Calculated properties

Within B3LYP-D4/C-PCM with 12 explicit outer waters, Cu(C₂H₃O₃)(H₂O)₄⁺ (aq) (octahedral, doublet, ligand bound by 1 alcohol OH and 1 carboxyl O, protonated at coordinated alcohol O; ligand, in any protonation state: glycolate) is found to have a mean bond length from Cu to the ligand's carboxyl O of 1.946 Å, a mean bond length from Cu to the ligand's alcohol OH of 2.023 Å, a mean bond length from Cu to water of 2.232 Å, a number of hydrogen bonds donated to the outer waters of 8 and a number of hydrogen bonds accepted from the outer waters of 4.